Simulation summary

Formula  Space group  System  Functional  Remark  Result
hexagonal boron nitride  -  (H$_{\mathrm{i}}$–V$_{\mathrm{N}}$) defect complex, at the measured lattice, charge +1, spin 1/2, about Cs symmetry, nucleus: B with 3 N at 1.43 to 1.47 Å, 2.43 Å from the atom with the most spin, mean of 2 alike  PBEsol on HSE06 geometries  this charge is never the stable one  isotropic hyperfine parameter a for ¹¹B 10.9 MHz; b(¹¹B) (A∥ = a + 2b) 1.52 MHz; ¹¹B nuclear quadrupole coupling eQV_zz/h 3.36 MHz; site spin magnetisation (Voronoi-cell integration) 0.011 electrons
4H-silicon carbide  -  (O$_{\mathrm{i}}$–B$_{\mathrm{C}}$) defect complex, 4H polytype, charge 0, spin 1/2, on the hexagonal site of C, about Cs symmetry, nucleus: B with 1 O at 1.40 Å and 3 Si at 1.89 to 2.09 Å, part of the defect and with the most spin  PBEsol on HSE06 geometries  this charge is never the stable one  isotropic hyperfine parameter a for ¹¹B 22.8 MHz; b(¹¹B) (A∥ = a + 2b) 27.1 MHz; ¹¹B nuclear quadrupole coupling eQV_zz/h -2.36 MHz; site spin magnetisation (Voronoi-cell integration) 0.393 electrons
diamond cubic silicon  Fd$\bar{3}$m, cubic  (Zn$_{\mathrm{Si}}$–B$_{\mathrm{Si}}$) defect complex, charge 0, spin 1/2, about Cs symmetry, nucleus: B with 3 Si at 2.04 Å, part of the defect, 4.29 Å from the atom with the most spin  r2SCAN on HSE06 geometries  the ground state is unsure; probably depends on the cell's size; in a test radical the isotropic part was over 25% off the all-electron value  isotropic hyperfine parameter a for ¹¹B 1.64 MHz; b(¹¹B) (A∥ = a + 2b) -0.75 MHz
alpha-quartz silica  -  (C$_{\mathrm{O}}$–B$_{\mathrm{Si}}$) defect complex, charge -1, spin 1, about C1 symmetry, nucleus: B with 3 O at 1.47 Å and 1 C at 1.59 Å, part of the defect, 1.59 Å from the atom with the most spin  PBEsol on HSE06 geometries  -  isotropic hyperfine parameter a for ¹¹B -15.7 MHz; b(¹¹B) (A∥ = a + 2b) 2.17 MHz; ¹¹B nuclear quadrupole coupling eQV_zz/h -1.06 MHz; site spin magnetisation (Voronoi-cell integration) 0.011 electrons
beta-silicon nitride  P6$_3$/m, hexagonal  (B$_{\mathrm{Si}}$–B$_{\mathrm{Si}}$) defect complex, charge -1, spin 1/2, about Cs symmetry, nucleus: B with 4 N at 1.56 to 1.73 Å, part of the defect, 1.73 Å from the atom with the most spin  DD-PBE0 on HSE06 geometries  -  isotropic hyperfine parameter a for ¹¹B -16.8 MHz; b(¹¹B) (A∥ = a + 2b) 1.85 MHz; ¹¹B nuclear quadrupole coupling eQV_zz/h 0.82 MHz; site spin magnetisation (Voronoi-cell integration) -0.011 electrons
zincblende SiGe  -  (V$_{\mathrm{Si}}$–B$_{\mathrm{Si}}$) defect complex, an ordered alloy, charge 0, spin 1/2, about Cs symmetry, nucleus: B with 4 Ge at 2.07 to 2.18 Å, part of the defect, 6.01 Å from the atom with the most spin  DD-PBE0 on HSE06 geometries  -  isotropic hyperfine parameter a for ¹¹B 0.76 MHz; b(¹¹B) (A∥ = a + 2b) 0.57 MHz; ¹¹B nuclear quadrupole coupling eQV_zz/h 0.51 MHz; site spin magnetisation (Voronoi-cell integration) 0.006 electrons
hafnium silicate (HfSiO$_4$)  I4$_1$/amd, tetragonal  B$_{\mathrm{Si}}$ defect, charge 0, spin 1/2, about Cs symmetry, nucleus: B with 4 O at 1.45 to 1.63 Å, part of the defect, 1.63 Å from the atom with the most spin  PBEsol on HSE06 geometries  -  isotropic hyperfine parameter a for ¹¹B -13.0 MHz; b(¹¹B) (A∥ = a + 2b) 1.43 MHz; ¹¹B nuclear quadrupole coupling eQV_zz/h 1.27 MHz; site spin magnetisation (Voronoi-cell integration) -0.013 electrons
disilicon dinitride oxide (Si$_2$N$_2$O)  Cmc2$_1$, orthorhombic  (V$_{\mathrm{O}}$–B$_{\mathrm{Si}}$) defect complex, charge 0, spin 1/2, about C1 symmetry, nucleus: B with 3 N at 1.47 to 1.48 Å, part of the defect, 3.75 Å from the atom with the most spin  r2SCAN on HSE06 geometries  in a test radical the isotropic part was over 25% off the all-electron value  isotropic hyperfine parameter a for ¹¹B -0.17 MHz; b(¹¹B) (A∥ = a + 2b) 0.63 MHz